According to LDA, ThCr2Si2-type BaCo2As2 (101) (11.4 Å thin film) has a magnetic moment per atom of 0.00 μ_B/atom.